Calculated properties

- CeRb3F6 (Fm-3m): r2SCAN+U calculated band gap 1.34 eV
- GaPd5Y6 (Cmmm): r2SCAN bare Drude plasma energy 4.23 eV, minimum Drude plasma frequency over polarization directions 3.88 eV, lowest plasmon excitation energy 11.41 eV, Q_LSP (−ε′/ε″) at 633 nm 0.53, solar energy absorption of an opaque layer 40 %, T_vis of a 10 nm film 50 %